DFT results

formula & space group & system & functional & remark & electron affinity [eV] & expt. \\
\hline
tetragonal YScInN₃ & #129 & (001) slab, d_slab = 13.9 Å & HISS & - & 1.86 & - \\
TiSnS4 & P21/c & (001) surface, 9.1 Å film & GGA-PBEsol & - & 5.10 & - \\
monoclinic SnSi₆C & #8 & (010) slab, d_slab = 3.6 Å & HSE & - & 4.10 & - \\
ordered InP₀.₇₅Sb₀.₂₅ & - & film, in (112̄0) orientation,, film thickness ~11 Å, {110}-oriented with respect to the parent cubic axes, Bi in place of the outermost Sb & HSE12s & - & 3.89 & - \\
monoclinic CuBi₃O₆ & #10 & (110) slab, d_slab = 6.3 Å & GGA-PBEsol & - & 4.54 & - \\
orthorhombic ZrSnS₂Se₂ & #31 & two-dimensional (2D) nanosheet, 3-layer stack & GGA-PBEsol & doubtful & 6.12 & - \\
rhombohedral RbNaTlBi & #160 & (112̄0) slab, d_slab = 7.9 Å & r²SCAN & - & 2.54 & - \\
monoclinic KCNSe & #14 & (010) slab, d_slab = 11.2 Å & r2SCAN+D3(BJ)-ATM & - & 1.35 & - \\
monoclinic Ag₂CdGeSeTe₃ & #8 & (010) slab, d_slab = 13.3 Å & PBEsol+D3 & - & 4.57 & - \\
tetragonal Cs₂PbCl₂At₂ & #139 & (100) slab, d_slab = 14.1 Å & HSE & - & 2.49 & - \\
monoclinic Ca₃Ag₂F₈ & #10 & (100) slab, d_slab = 6.7 Å & r²SCAN & - & 3.45 & - \\
monoclinic Mg₃Se₂Te & #9 & (010) slab, d_slab = 13.0 Å & HISS & - & 3.16 & - \\
monoclinic CuSO₄ (copper sulfate) & #11 & two-dimensional (2D) nanosheet, 1L & HISS & not the ground state & 5.31 & - \\
tetragonal Fe₂HfF₈ & #121 & (110) slab, d_slab = 3.5 Å & SOGGA & doubtful: the run may have ended in a false, metastable or unconverged electronic or spin state & 5.89 & - \\
tetragonal Ag₂AlBO₄ & #82 & (100) slab, d_slab = 12.0 Å & HSE & - & 3.70 & - \\
ordered SnS₀.₂₅Se₁.₇₅ & - & two-dimensional (2D) nanosheet & SCAN+rVV10 & doubtful & 5.26 & - \\
Ga5N2As2Sb & R3m & (11-20) surface, 7.4 Å film & WC & - & 3.73 & - \\
fluorite-type mercuric fluoride & - & (110) slab, d_slab = 15.7 Å & r2SCAN+SOC & - & 6.12 & - \\
tetragonal ordered Ga₀.₂Al₀.₈N & #87 & (110) slab, d_slab = 13.7 Å & r2SCAN+D4 & - & 2.37 & - \\
BaVRuO6 & P312 & (11-20) surface, 5.1 Å film & HSE12 & not the ground state & 3.97 & - \\
ordered In₀.₈₇₅Ga₀.₁₂₅Se & - & two-dimensional (2D) nanosheet & GGA-PBEsol & doubtful & 4.38 & - \\
delta-gallium selenide & #186 & two-dimensional (2D) nanosheet, 1L & r2SCAN+D3(BJ) & - & 3.49 & GaSe (phase not stated): electron affinity 3.35 eV \\
trigonal TlNiGaF₆ & #149 & (112̄0) slab, d_slab = 10.4 Å & r2SCAN+rVV10 & - & 4.16 & - \\
NiAs-type MgSe & P63/mmc & (10-10) surface, 10.0 Å film & HSE & - & 3.67 & - \\
1T-tin disulfide & - & two-dimensional (2D) nanosheet, 1L & HSE06@PBE & - & 4.91 & SnS2 (P-3m1): electron affinity 4.16 eV (single crystal, 300 K, slight surface contamination, possible band bending, XPS and IPES) \\
cubic Rb₃CrH₆ & #225 & (110) slab, d_slab = 12.3 Å & HSE & - & 1.35 & - \\
tetragonal Ga₂SiS & #122 & (110) slab, d_slab = 9.8 Å & r2SCAN+D3(BJ)-ATM & - & 4.25 & - \\
tetragonal Cs₂VF₄ & #139 & (001) slab, d_slab = 14.6 Å & GGA-PBEsol & not the ground state; doubtful: the result may have an error that comes from the set-up or the analysis & 1.27 & - \\
orthorhombic PbBrI & #62 & (110) slab, d_slab = 10.0 Å & rMS-RPBEl & - & 3.15 & - \\
Rb2NaRhBr6 & - & (10-10) film, about 13 Å thick (on the ordered crystal's own axes) & HSE & - & 3.21 & - \\
monoclinic Nb₃ReSe₈ & #8 & two-dimensional (2D) nanosheet, 1L & HSE06+D3(BJ) & - & 5.16 & - \\
tetragonal Fr₂HgF₂Cl₂ & #139 & (001) slab, d_slab = 8.0 Å & GGA-PBEsol & - & 2.92 & - \\